DFT results

formula, system, theory, remark, result
interstitial O near the interface of amorphous Al2O3 on amorphous InGa3Zn2O8, "0.8 Å into the amorphous InGa3Zn2O8 from interface 1, bonded to 1 O + 1 Zn at charge +1, bonded to 1 Al + 1 Ga + 1 Zn at charge -2", TASK, one site in one model; a metastable level in HSE06; includes a wider rearrangement of the stack; the defect moves or rebonds away from this site; its depth differs with its charge; the same calculation in HSE06 missed its lab check, (0/-1) charge transition level above the a-InGa3Zn2O8 VBM 1.51 eV
zinc on the hafnium site near the interface of a-HfO2 on a-InGa3Zn2O8, "5.6 Å deep in the a-HfO2 layer measured from interface 2, bonded to 7 O", hybrid DFT (HSE06), one site in one model; the glass itself may hold the carrier; includes a wider rearrangement of the stack; involves a charge at which the stack's own anions bond to each other; not converged with the cell's size; this method missed its lab check, "(+2/0) charge transition level above the a-InGa3Zn2O8 VBM 0.91 eV; thermodynamic transition level (+2/0), energy below the conduction band minimum of amorphous InGa3Zn2O8 1.95 eV; (+2/0) charge transition level above the a-HfO2 VBM 0.80 eV; thermodynamic transition level (+2/0), energy below the conduction band minimum of amorphous HfO2 4.75 eV"